tetragonal IrFeBaP2 in I-4m2 by DFT (r2SCAN) → formation energy per atom -0.88 eV per atom
trigonal Al7GaZn4 in P-3m1 by DFT (r2SCAN) (remark: metallic, and in good metals electrons carry most of the heat) → Pugh ratio (K/G) 3.14, longitudinal sound velocity v_L 5.19 km s⁻¹, transverse sound velocity 2.46 km s⁻¹, mean sound velocity v_m 2.76 km s⁻¹, Debye temperature θ_D 329 K, κ_ph,min 0.90 W m-1 K-1